First-principles data

Q: What does r²SCAN+rVV10 give for a surface Al atom (bonded to 3 N, and to F of the adsorbate; 0.1 Å above the adsorbate-free surface's top heavy atom) beside reacted hexafluoroacetylacetone (enol) (split into C5H2F5O2 (on Al and N) and F (on Al)) on bare AlN(10-10) (coverage 1.08 per nm²) (remark: other products may be lower)?
A: The smallest bond length d(Al–N) is 1.82 angstrom, the largest bonded Al–N distance is 1.94 angstrom and the surface–adsorbate Al–F bond length is 1.68 angstrom.